Calculated properties

MgTe in Cmc21, neutral Te vacancy, under +1.5% of biaxial strain in the (10-10) plane, 32-atom cell, Mg-rich | DFT (PBE) | formation energy: 1.93 eV
Sn₄GeSeTe₄ in No. 8, neutral antisite Ge on the Sn sublattice (Ge_{Sn}) (site 4 of 4), 30-atom cell, from the pure elements | PET-OMAD-S (machine-learned potential) | formation energy: 0.44 eV
MoAl₅ in No. 182, neutral Al vacancy (V_{Al}) (site 2 of 3), 48-atom cell, Al-rich | PET-OMat-S (machine-learned potential) | formation energy: 1.53 eV
Ga₄AlPSb₄ in No. 8, neutral F interstitial (Fᵢ), 30-atom cell, from the pure elements | r2SCAN+D4 (remark: doubtful: it includes the strain energy of another functional's geometry) | formation energy: -3.16 eV
SnSi₅C₆ in No. 156, neutral Si vacancy (V_{Si}) (site 1 of 5), 48-atom cell, from the pure elements | MACE-MPA-0+D3(BJ) (machine-learned potential) | formation energy: 5.96 eV
Cd₃S₂Se in No. 156, neutral S vacancy (V_{S}) (site 1 of 2), 54-atom cell, from the pure elements | DFT (PBEsol) | formation energy: 2.90 eV
Ge2SiN4 in R3m, neutral N vacancy (site 3 of 4), 28-atom cell, from the pure elements | r2SCAN+rVV10 | formation energy: 4.41 eV
MoN in No. 156, neutral N interstitial (Nᵢ), 36-atom cell, Mo-rich | DFT (PBEsol) | formation energy: 4.00 eV
LaAgO₂ in No. 194, neutral antisite La on the Ag sublattice (La_{Ag}), 32-atom cell, from the pure elements | MACE-MPA-0 (machine-learned potential) | formation energy: -2.82 eV
rock-salt TaC in Fm-3m, neutral H interstitial, 32-atom cell, C-rich | DFT (PBE) | formation energy: 2.04 eV
Hf3C2N in Immm, neutral N vacancy, 30-atom cell, from the pure elements | rev-vdW-DF2 (remark: doubtful: it includes the strain energy of another functional's geometry) | formation energy: 4.00 eV
Zr₂TaC in No. 194, neutral Zr vacancy (V_{Zr}), 32-atom cell, from the pure elements | PET-OMAD-S (machine-learned potential) | formation energy: 4.93 eV
TiNbO₄ in No. 113, neutral Ti vacancy (V_{Ti}), 24-atom cell, from the pure elements | DFT (PBE) (remark: doubtful: it includes the strain energy of another functional's geometry) | formation energy: 3.29 eV
SnPbSi₁₀Ge₁₂ in No. 1, neutral Ge vacancy (V_{Ge}) (site 6 of 12), 24-atom cell, from the pure elements | MACE-MPA-0 (machine-learned potential) | formation energy: 1.58 eV
WCrTe₄ in No. 187, neutral Te interstitial (Teᵢ), 24-atom cell, from the pure elements | DFT (PBE) (remark: doubtful: it includes the strain energy of another functional's geometry) | formation energy: 2.62 eV
W2MoSi6 in C222, neutral Mo vacancy, 36-atom cell, from the pure elements | revPBE (remark: doubtful: it includes the strain energy of another functional's geometry) | formation energy: 2.54 eV
RbZn4As3 in P4/mmm, neutral As-on-Zn antisite, 32-atom cell, from the pure elements | PBEsol+D3(BJ) (remark: doubtful: it includes the strain energy of another functional's geometry) | formation energy: 1.28 eV
ordered Ga₀.₅Al₁.₅O₃ in No. 146, neutral Al vacancy (V_{Al}) (site 2 of 3), 40-atom cell, from the pure elements | DFT (PBEsol) (remark: doubtful) | formation energy: 12.17 eV
rock-salt InP in Fm-3m, neutral In vacancy, 32-atom cell, In-rich | DFT (LDA) (remark: doubtful) | formation energy: 2.12 eV
RuGeS in No. 31, neutral S interstitial (Sᵢ), 24-atom cell, from the pure elements | MS2 (remark: doubtful: it includes the strain energy of another functional's geometry) | formation energy: 3.75 eV
ScAgSn in P31m, neutral Sn vacancy (next to 6 Ag and 3 Sc), 27-atom cell, from the pure elements | DFT (LDA) (remark: doubtful: it includes the strain energy of another functional's geometry) | formation energy: 2.29 eV
Na2HgO2 in I4/mmm, neutral Li interstitial, 25-atom cell, from the pure elements | DFT (PBE) | formation energy: -0.28 eV
ordered Ge₁.₅Si₁.₅N₄ in No. 166, neutral Ge vacancy (V_{Ge}) (4-fold site), 28-atom cell, from the pure elements | DFT (PBEsol) | formation energy: 8.18 eV
Mg₂GaVP₄ in No. 82, neutral Ga vacancy (Vac_{Ga}), 32-atom cell, from the pure elements | r2SCAN+D3(BJ)-ATM (remark: doubtful: it includes the strain energy of another functional's geometry) | formation energy: 3.20 eV
HfTiIr₂Si₄ in No. 6, neutral Hf vacancy (V_{Hf}), 32-atom cell, from the pure elements | DFT (r2SCAN) | formation energy: 1.17 eV
Hf2Ge in I4/mcm, neutral Ge vacancy, 24-atom cell, Hf-rich | MACE-MPA-0 (machine-learned potential) | formation energy: 1.04 eV
CuPt-ordered In₀.₅Al₀.₅P, neutral P vacancy (V_{P}) (next to 1 Al and 3 In), 28-atom cell, from the pure elements | optB88-vdW (remark: doubtful: it includes the strain energy of another functional's geometry) | formation energy: 2.25 eV
γ-MoC in No. 187, neutral Mo vacancy (V_{Mo}), 36-atom cell, C-rich | PET-OMat-S (machine-learned potential) | formation energy: 5.09 eV
ZnO, neutral H interstitial (Hᵢ), 36-atom cell, O-rich | SCAN (remark: doubtful: it includes the strain energy of another functional's geometry) | formation energy: 1.42 eV
WZ AlAs, neutral As interstitial (Asᵢ), 36-atom cell, Al-rich | PET-OMat-S (machine-learned potential) | formation energy: 3.84 eV
Ga2PAs in R3m, neutral P vacancy (site 2 of 2), 32-atom cell, from the pure elements | DFT (LDA) (remark: doubtful: it includes the strain energy of another functional's geometry) | formation energy: 3.27 eV
NbWTe4 in P-6m2, neutral W vacancy, 24-atom cell, from the pure elements | rev-vdW-DF2 | formation energy: 2.23 eV